## cubic TiC in #225, bound Ar–vacancy pair, with the vacancy on the C site,, argon with 6 Ti and 12 C in its coordination shell
r²SCAN results
remark: not checked against measurements; the lowest interstitial has a host atom off its site, which may take a high barrier to reach
interstitial Ar–vacancy binding energy without zero-point correction (positive = attractive): 4.03 eV
E_bind(Ar_i–vacancy) incl. ZPE (attraction positive): 4.03 eV

## cubic HfN in #225, bound Ar–vacancy pair, with the vacancy on the N site,, argon with 6 Hf and 12 N in its coordination shell
PBEsol on rescaled r²SCAN geometries results
remark: not checked against measurements; the small cell strains the interstitial, raising its energy
interstitial Ar–vacancy binding energy without zero-point correction (positive = attractive): 4.31 eV
Ar–vacancy binding energy (relative to interstitial Ar, positive for attraction, with r2SCAN ZPE correction): 4.33 eV

## cubic ZrN in #225, bound Ar–vacancy pair, with the vacancy on the N site,, argon with 6 Zr and 12 N in its coordination shell
r²SCAN+rVV10 on rescaled r²SCAN geometries results
remark: not checked against measurements; the small cell strains the interstitial, raising its energy
interstitial Ar–vacancy binding energy without zero-point correction (positive = attractive): 4.44 eV
Ar–vacancy binding energy (relative to interstitial Ar, positive for attraction, with r2SCAN ZPE correction): 4.45 eV